DFT results

When BaSrNI (space group R3m, No. 160) is calculated with SevenNet-l3i5 (machine-learned potential), the formation energy from the elements is -1.12 eV per atom.
When Ga3Li (space group Pm-3m, No. 221) is calculated with PBEsol, the computed energy gap is 0.00 eV.
When CsPbClBr2 (space group P4/mmm, No. 123) is calculated with PET-OMAD-S (machine-learned potential), the K0 is 22 GPa.
We ran PBE+D3(BJ) on SbSeI (space group Pnma, No. 62) ((100) in-plane biaxial strain of +2.4%) and found that its longest center-to-vertex distance in the Sb coordination polyhedron is 3.166 Å and its strain along the (100) plane normal is -1.887 %.
We ran PBEsol on Sn2SbI (space group P-6m2, No. 187) (remark: doubtful: differences from other cells or methods may come from unequal k-meshes, smearings or other settings) and found that its K0 is 35 GPa.
When CoGe2 (space group Cmce, No. 64) (at p = 8 GPa) is calculated with TPSS, the D(E) averaged from about 0.4 eV below to about 0.4 eV above EF is 0.367 states/eV per atom.
We ran PBE on CoNiGeSi (space group P21, No. 4) ((001) in-plane biaxial strain of -1.6%) and found that its D(E) averaged from about 0.2 eV below to about 0.2 eV above EF is 0.436 states/eV per atom, its strain energy is 4.407 meV/atom and its average in-plane stress (σxx + σyy)/2 (tensile > 0) is -3.895 GPa.
We ran PBE on Zn4SSeTe2 (space group P3m1, No. 156) (remark: without LO-TO splitting) and found that its maximum zone-center phonon frequency (no LO-TO splitting) is 291 cm^-1.